Simulation summary

r2SCAN+D4 predicts that BSe (No. 36) has an interlayer sliding barrier of 0.78 meV Å⁻² and a barrier height for layer gliding (at the higher-barrier gap where there are two) of 0.78 meV Å⁻².